Calculated properties

At the DFT (r2SCAN) level, Al8Pd2Ce in C2/m, #12 shows a plasma frequency of 3.40 eV, a rms Fermi velocity of 6.28 ×10⁵ m/s, a resistivity times mean free path of 28.5 ×10⁻¹⁶ Ω m², a lowest plasma frequency of 2.99 eV, a highest plasma frequency of 3.77 eV and a resistivity times mean free path along best axis of 24.0 ×10⁻¹⁶ Ω m². According to DFT (r2SCAN), InAg3 in P63/mmc, #194 has a plasma frequency of 7.89 eV, a rms Fermi velocity of 12.0 ×10⁵ m/s, a resistivity times mean free path of 9.97 ×10⁻¹⁶ Ω m², a lowest plasma frequency of 7.66 eV, a highest plasma frequency of 8.33 eV and a resistivity times mean free path along best axis of 9.13 ×10⁻¹⁶ Ω m². At the DFT (r2SCAN) level, BiIn2Pd8 in C2/m, #12 shows a plasma frequency of 4.92 eV, a rms Fermi velocity of 5.67 ×10⁵ m/s, a resistivity times mean free path of 12.5 ×10⁻¹⁶ Ω m², a lowest plasma frequency of 4.66 eV, a highest plasma frequency of 5.26 eV and a resistivity times mean free path along best axis of 11.5 ×10⁻¹⁶ Ω m². According to r2SCAN+rVV10, Nb2PTe2 in R-3m, #166 has a plasma frequency of 3.48 eV, a rms Fermi velocity of 5.07 ×10⁵ m/s, a resistivity times mean free path of 21.9 ×10⁻¹⁶ Ω m², a lowest plasma frequency of 1.26 eV, a highest plasma frequency of 4.17 eV and a resistivity times mean free path along best axis of 15.3 ×10⁻¹⁶ Ω m². At the DFT (r2SCAN) level, Hf5Fe4Ru in P4/mmm shows a plasma frequency of 3.24 eV, a rms Fermi velocity of 5.00 ×10⁵ m/s, a resistivity times mean free path of 25.0 ×10⁻¹⁶ Ω m², a lowest plasma frequency of 2.34 eV, a highest plasma frequency of 3.60 eV and a resistivity times mean free path along best axis of 20.2 ×10⁻¹⁶ Ω m². According to DFT (r2SCAN), SnPtRu2Sc4 in R-3m, #166 has a plasma frequency of 3.55 eV, a rms Fermi velocity of 4.75 ×10⁵ m/s, a resistivity times mean free path of 19.6 ×10⁻¹⁶ Ω m², a lowest plasma frequency of 3.51 eV, a highest plasma frequency of 3.57 eV and a resistivity times mean free path along best axis of 19.6 ×10⁻¹⁶ Ω m². At the DFT (r2SCAN) level, Ir2NiTe4 in Fd-3m, #227 shows a plasma frequency of 1.70 eV, a rms Fermi velocity of 3.05 ×10⁵ m/s and a resistivity times mean free path of 60.1 ×10⁻¹⁶ Ω m². At the DFT (r2SCAN) level, ZnNi6Ta in P4/mmm, #123 shows a plasma frequency of 2.73 eV, a rms Fermi velocity of 2.45 ×10⁵ m/s, a resistivity times mean free path of 21.4 ×10⁻¹⁶ Ω m², a lowest plasma frequency of 2.26 eV, a highest plasma frequency of 2.94 eV and a resistivity times mean free path along best axis of 19.7 ×10⁻¹⁶ Ω m². At the DFT (r2SCAN) level, Y2Ga2Al3 in C2/m shows a plasma frequency of 3.63 eV, a rms Fermi velocity of 5.09 ×10⁵ m/s, a resistivity times mean free path of 20.5 ×10⁻¹⁶ Ω m², a lowest plasma frequency of 2.92 eV, a highest plasma frequency of 4.21 eV and a resistivity times mean free path along best axis of 14.8 ×10⁻¹⁶ Ω m². At the DFT (r2SCAN) level, Ir3Ni3Ti2 in Pmmm, #47 shows a plasma frequency of 3.81 eV, a rms Fermi velocity of 3.73 ×10⁵ m/s, a resistivity times mean free path of 14.0 ×10⁻¹⁶ Ω m², a lowest plasma frequency of 3.63 eV, a highest plasma frequency of 4.10 eV and a resistivity times mean free path along best axis of 12.3 ×10⁻¹⁶ Ω m². According to DFT (r2SCAN), Zn6RhMg12 in R-3, #148 has a plasma frequency of 4.38 eV, a rms Fermi velocity of 6.68 ×10⁵ m/s, a resistivity times mean free path of 18.6 ×10⁻¹⁶ Ω m², a lowest plasma frequency of 4.01 eV, a highest plasma frequency of 5.04 eV and a resistivity times mean free path along best axis of 14.8 ×10⁻¹⁶ Ω m². At the DFT (r2SCAN) level, PtRhGe2 in Pmc21, #26 shows a plasma frequency of 3.83 eV, a rms Fermi velocity of 7.46 ×10⁵ m/s, a resistivity times mean free path of 26.6 ×10⁻¹⁶ Ω m², a lowest plasma frequency of 2.76 eV, a highest plasma frequency of 5.29 eV and a resistivity times mean free path along best axis of 14.4 ×10⁻¹⁶ Ω m². According to DFT (r2SCAN), YSc2Au6 in C2/m has a plasma frequency of 3.37 eV, a rms Fermi velocity of 4.36 ×10⁵ m/s, a resistivity times mean free path of 20.7 ×10⁻¹⁶ Ω m², a lowest plasma frequency of 3.23 eV, a highest plasma frequency of 3.63 eV and a resistivity times mean free path along best axis of 19.0 ×10⁻¹⁶ Ω m². According to DFT (r2SCAN), W3Ta in Immm, #71 has a plasma frequency of 6.47 eV, a rms Fermi velocity of 8.87 ×10⁵ m/s, a resistivity times mean free path of 11.2 ×10⁻¹⁶ Ω m², a lowest plasma frequency of 6.33 eV, a highest plasma frequency of 6.55 eV and a resistivity times mean free path along best axis of 10.7 ×10⁻¹⁶ Ω m². At the DFT (r2SCAN) level, Cu4PdNb in F-43m, #216 shows a plasma frequency of 3.89 eV, a rms Fermi velocity of 3.19 ×10⁵ m/s and a resistivity times mean free path of 10.7 ×10⁻¹⁶ Ω m². At the DFT (r2SCAN) level, PtPd3V2 in Pmm2, #25 shows a plasma frequency of 3.41 eV, a rms Fermi velocity of 3.23 ×10⁵ m/s, a resistivity times mean free path of 15.4 ×10⁻¹⁶ Ω m², a lowest plasma frequency of 2.72 eV, a highest plasma frequency of 3.95 eV and a resistivity times mean free path along best axis of 13.7 ×10⁻¹⁶ Ω m².